Computed values

trigonal GaAlN2 (P3m1, trigonal) / DFT (LDA) / average volume per atom 10.9 A^3/atom
hexagonal Zn2Al2O5 (P6_3/mmc, hexagonal), -3% biaxial strain in the (10-10) plane / rigid-ion Morse (force field) / total energy per atom referenced to zero strain 10.38 meV atom⁻¹ / average in-plane stress (tensile positive) -5.443 GPa
monoclinic strontium aluminum tantalate (Sr2AlTaO6) (C2/m, monoclinic), +3% uniaxial strain along [010] / DFT-PBE / average volume per atom 12.4 A^3/atom
AlB2-type calcium disilicide / DFT-r2SCAN / formation energy -0.33 eV/atom [experimental value: CaSi2 (C12, R-3m): formation enthalpy = -151 kJ/mol, or -0.522 eV/atom (298 K)]
trigonal InAl3N4 (P3m1, trigonal), at 15 GPa / DFT-PBEsol / harmonic mean of the directional hole effective masses 0.758 m₀
CuCaP (P-62m) / DFT-PBEsol (remark: without LO-TO splitting) / highest-frequency Γ mode without LO–TO splitting 324 cm^-1
rhombohedral WSSe (R3m, rhombohedral) / DFT (LDA) / average volume per atom 18.3 A^3/atom
monoclinic YSc2In3N6 (C2/m, monoclinic) / revTPSS (remark: doubtful) / harmonic mean of the directional hole effective masses 0.654 m₀